L12 Fe₃Ni was studied in EAM (force field), where its volume per atom equals 10.6 Å³ per atom. Within DFT-LDA, Al₄P₃As (Amm2) (under -1.2% of biaxial strain in the (001) plane) is found to have an a-axis lattice constant of 3.838 Å, a b-axis lattice constant of 7.675 Å and a lattice parameter c of 11.09 Å. A 2D slab of TlGaSeTe (R3m) (2 layers) was studied in SCAN (remark: doubtful), where its electron affinity (EA) equals 3.86 eV. NaYAsBr (P4/mmm) was studied in DFT (PBE), where its mean density of states in a window of roughly ±0.4 eV centred on E_F equals 0.031 states/eV per atom.